DFT results

Calculations on the reaction Mo(MeCp)(CO)2(NO) → Mo(MeCp)(CO)(NO)* + CO* (Mo(MeCp)(CO)2(NO) = dicarbonyl(methylcyclopentadienyl)(nitrosyl)molybdenum) at a full inhibitor layer of acetic acid (bound by AcOH → C2H3O2* + ½ H2; 7.4 per nm²), less one molecule per cell, on pristine W(110) (surface cell area 1.48 nm²) with r2SCAN+rVV10 (remark: other bonds change too; the inhibitors move aside, over an unknown barrier) yield a d(Mo–C) of the reacting pair at the TS of 4.07 angstrom and a d(C–W) of the reacting pair at the TS of 2.27 angstrom.